First-principles data

At the r²SCAN + Boltzmann transport level, Li2AgAl (F-43m) (remark: this method missed its lab check) shows a phonon-limited electrical resistivity at 295 K of 6.62 μΩ-cm, a phonon-limited electrical resistivity at 373 K of 8.67 μΩ-cm and a phonon-limited electrical resistivity at 673 K of 16.3 μΩ-cm.
At the r²SCAN + Boltzmann transport with electron-phonon scattering level, B20 PtGa (remark: this method missed its lab check) shows a phonon-limited electrical resistivity at 295 K of 27.5 μΩ-cm and an electron mean free path λ at 295 K, from the ρλ product and the phonon-limited resistivity of 9.48 nm.
At the RPBE + Boltzmann transport level, θ-CuGa2 (P4/mmm, No. 123) (remark: the same calculation in r2SCAN missed its lab check) shows an a-axis phonon-limited resistivity at 295 K of 8.49 μΩ-cm, a phonon-limited electrical resistivity along c at 295 K of 10.1 μΩ-cm and a directionally averaged electron-phonon resistivity at 295 K of 8.97 μΩ-cm.
According to r²SCAN + Boltzmann transport with electron-phonon scattering, Mo2GaC MAX phase (remark: this method missed its lab check) has an a-axis phonon-limited resistivity at 295 K of 25.1 μΩ-cm, a phonon-limited electrical resistivity along c at 295 K of 74.3 μΩ-cm, a phonon-limited electrical resistivity at 295 K from the direction-averaged conductivity of 32.2 μΩ-cm and an electron mean free path λ at 295 K, from the ρλ product and the phonon-limited resistivity of 2.78 nm.